DFT results

harmonic transition-state theory on RPBE//rev-vdW-DF2 predicts that the reaction Co(tmeda)Cl2* + Al* → Co(tmeda)Cl* + AlCl* on Co(0001) (tmeda: tetramethylethylenediamine) (remark: a pose with a barely broken bond is lower; only an estimate, as no saddle converged) has a log10 of the backward rate constant in s⁻¹ (300 °C, per site at unit coverages) of 3.9.

harmonic transition-state theory on optB88-vdW//rev-vdW-DF2 gives the reaction RuO(cymene)* → Ru(cymene)* + O* on Ru(10-11) (cymene: p-cymene) (remark: the same calculation in rev-vdW-DF2 missed its lab check on barriers) a log10 of the backward rate constant in s⁻¹ (300 °C, per site at unit coverages) of 5.5.